First-principles data

According to HSE06, BrCl3Cs2Yb (Cmmm) (remark: 4f levels left out) has a calculated band gap of 6.04 eV. At the LDA level, Ti9Al3C2N (P-3m1) (-1.2% biaxial strain in the (10-10) plane) shows a density of states within about 0.4 eV of the Fermi level of 0.784 states/eV per atom. According to LDA, Sn2Ta (P6222) (remark: doubtful: it includes the strain energy of another functional's geometry) has an energy relative to the Fddd structure of 100.0 meV/atom. According to vdW-DF3-opt2, C5H5Br2N (Pca21) (at a pressure of 4.5 GPa) has a calculated smallest direct gap of 1.921 eV. According to PBEsol, ordered Zn0.6Hg0.4S0.2Te0.8 (R3m) has a density of 6.603 g/cm³, a mean distance to the nearest neighbour of 2.608 Å, a lattice constant a of 4.316 Å, a lattice constant c of 53.30 Å and a mean distance from the Zn site to its 4 nearest neighbours of 2.610 Å. At the AM05 level, Pb2Se2TeZn (I-4m2) shows a calculated smallest direct gap of 0.728 eV. According to WC, YAl3O6 (R-3) has a mean electron mass of 0.43 electron masses. According to PET-OMAD-S (machine-learned potential), AuBr6Cu (P-3) has a shear modulus (Hill average) of 7.00 GPa, a Young's modulus (Hill average) of 18.90 GPa, a highest zone-centre vibration of the computed cell of 206.7 cm⁻¹, an energy relative to the R-3 order of 16.15 meV/atom, a Poisson's ratio (Hill average) of 0.350 and a longitudinal speed of sound in a polycrystal of 2.272 km/s. At the SevenNet-l3i5 (machine-learned potential) level, Ta7Ti (P4/mmm) shows an energy of formation of 0.03 eV per atom. According to LDA, ordered PtPdGe0.5Si1.5 (Pm) has a density of states within about 0.2 eV of the Fermi level of 0.265 states/eV per atom. At the PBEsol level, Ag3CoNi2Pt6 (Pm) shows a net moment of 0.32 μB per atom. At the MACE-MPA-0 (machine-learned potential) level, Al3Co3CuRu (P4mm) shows a bulk modulus of 180 GPa. According to v2-sregTM, O4Rb3Rh (I4/mmm) has a density of states within about 0.2 eV of the Fermi level of 0.330 states/eV per atom, a spin polarisation near the Fermi level of 99.48 % and a largest spin moment on one atom of 0.912 μB. According to HSE06, AuGeInS4 (I-4) (in the unit cell of AgInGeS4) has a mean distance to the nearest neighbour of 2.307 Å and a mean distance from the Au site to its 4 nearest neighbours of 2.531 Å. According to vdW-DF2, Al2OSc6 (Fm-3m) (remark: without LO-TO splitting) has a top optical phonon of 398 cm⁻¹. At the LDA level, MgNi4Y (F-43m) (+2% strain applied along the [110] axis) shows a density of states within about 0.2 eV of the Fermi level of 0.874 states/eV per atom.